1. Nb-Sn compound Nb10Sn7 in P-31m: r2SCAN E_form -0.1 eV per atom